| Compound | Case | Functional | Remark | Result |
|---|---|---|---|---|
| Ru (0001), bare | reaction HfCl4 → HfCl3* + Cl* at a full inhibitor layer of 1,2-ethanedithiol (bound by ethanedithiol → C2H5S2* + ½ H2; 3.2 per nm²), less one molecule per cell,, 1.57 nm² cell | r2SCAN+rVV10 | not checked against measurements | energy of the adsorbed products relative to the separated reactants -3.06 eV |
| amorphous HfO2 with 6.7 OH per nm² | inhibitor layer of (dimethylamino)dimethyl(octyl)silane (bound by SiMe2(nOct)(NMe2) + H* → SiC10H23* + C2H7N), 1.19 nm² cell | r2SCAN+rVV10 | this method missed its lab check on layers' densities and losses; one patch of a glass that a learned potential made; sensitive to the site; this layer may not form | θ_sat, until sites run out or further molecules gain over 1.0 eV less than the first 2.5 molecules per nm² |
| OH-terminated amorphous SiO2 (4.1 OH nm⁻²) | reaction C4H11O2Si* + H2 → C4H12O2Si + H* at a full inhibitor layer of butyltrihydroxysilane (bound by Si(nBu)(OH)3 + H* → SiC4H11O2* + H2O; 2.8 per nm²), 1.45 nm² cell, gas at 10 Pa | transition-state theory on optB88-vdW//r2SCAN+rVV10 | r2SCAN+rVV10 missed its lab check on layers' densities and losses; one patch of a glass that a learned potential made; the slab has a lower form | Arrhenius parameter Ea for the rate constant from the adsorbed state at 250 °C 2.64 eV; log10 of the rate constant from the adsorbed state in s⁻¹ at 250 °C -15.2; log10 of the rate constant of the reverse reaction in s⁻¹ at 250 °C -3.8; Arrhenius activation energy for desorption of the gaseous product at 250 °C 1.53 eV; log10(k_des/s⁻¹) of the gaseous product at 250 °C 4.7; log10 γ (γ = reaction probability per collision) at 250 °C -27.4 |
| W (110), bare | bis(cyclopentadienyl)dihydridomolybdenum adsorbed on a full inhibitor layer of butanethiol (bound by BuSH → C4H9S* + ½ H2; 6.1 per nm²), less one molecule per cell,, 1.48 nm² cell, gas at 10 Pa | transition-state theory on rev-vdW-DF2//r2SCAN+rVV10 | not checked against measurements; the reference layer relaxed to a lower form; with estimated vibrations | log10(θ) at adsorption-desorption equilibrium for the intact molecule, 250 °C, reactions ignored -9.5 |
| TiN (100), bare | reaction [C4H3S]* + Mo(CO)6 → [C4H3S]Mo(CO)5* + CO at a full inhibitor layer of thiophene (bound by thiophene → C4H3S* + ½ H2; 3.9 per nm²), 1.78 nm² cell | rev-vdW-DF2//r2SCAN+rVV10 | not checked against measurements; its electronic state is in doubt | ETS − EIS, with the adsorbed state as initial state (IS) 1.24 eV |
| bare Cu(111) | reaction Mo(C6H6)2 → Mo(C6H6)* + C6H6*, 0.88 nm² cell | optB88-vdW//r2SCAN+rVV10 | r2SCAN+rVV10 missed its lab check on barriers; a lower path may exist; a structure isn't fully relaxed; crowded by its periodic images | apparent activation energy relative to the separated reactants 0.79 eV |